Computed values

unsupported 6-cation-layer ZrO2 (110) slab cleaved from the tetragonal P42/nmc phase, indexed in a 3.6 × 3.6 × 5.2 Å basis, double-sided HCl adsorption, 1 per side per 26 Å² cell by r²SCAN+rVV10 (remark: not checked against measurements; the film left that phase as it relaxed, and what it became depends on the search) -> half the slab's total excess 2D stress along the 5.08 Å lattice vector (tensile positive) -5.12 N/m, excess in-plane normal force per unit width per face perpendicular to the 5.08 Å cell edge (positive in tension) -0.16 N/m, absolute off-diagonal in-plane component of the excess stress tensor per face, with one axis along the 5.08 Å cell edge 1.48 N/m